Task: estimate the PBEsol result for neutral Co_Y in YMnCo4 (space group F-43m) (24-atom simulation cell).
Answer: average DOS within approximately ±0.4 eV of the Fermi level 1.165 states/eV per atom, near-EF spin polarization -53.59 % and largest atomic spin magnetic moment 3.557 μ_B

Q: What does r2SCAN give for Sn7C (space group P-43m)?
A: The calculated energy band gap is 0.0 eV.

Q: What does LDA give for the (001) facet of ZrBi (space group P213) (film 5.8 angstroms in thickness)?
A: The average DOS within approximately ±0.4 eV of the Fermi level is 0.663 states/eV per atom.

Q: What does PBEsol give for the (10-10) facet of Ca2Pd6Sb3 (space group P-62m) (film 13.2 angstroms in thickness)?
A: The average DOS within approximately ±0.2 eV of the Fermi level is 0.471 states/eV per atom.